## zinc-blende SiGe in F-43m, Cd on Si's site, an ordered alloy, charge -1, spin 1/2, about Cs symmetry, nucleus: Ge with 3 Si at 2.37 to 2.38 Å and 1 Cd at 2.63 Å, with the most spin
hybrid DFT (HSE06) results
remark: sensitive to the k-mesh; the isotropic part lacks core polarization
smallest-magnitude principal value of the ⁷³Ge hyperfine tensor: -18.4 MHz
⁷³Ge A-tensor principal component (second largest in magnitude): -18.5 MHz
principal ⁷³Ge HFCC of greatest magnitude: -69.9 MHz

## α-Ge, Hᵢ-C_Ge complex, at the measured lattice, charge 0, spin 1/2, about C3v symmetry, nucleus: Ge with 4 Ge at 2.43 to 2.45 Å, 3.78 Å from the atom with the most spin, mean of 3 alike
hybrid DFT (HSE06) results
remark: the isotropic part lacks core polarization
smallest-magnitude principal value of the ⁷³Ge hyperfine tensor: -14.7 MHz
⁷³Ge A-tensor principal component (second largest in magnitude): -15.3 MHz
principal ⁷³Ge HFCC of greatest magnitude: -20.1 MHz